DFT results

## SnTiO4 (Cmmm, no. 65)
DFT-r2SCAN results
compression modulus: 221 GPa

## HfTi3N (Pmn21)
r2SCAN+rVV10 results
compression modulus: 147 GPa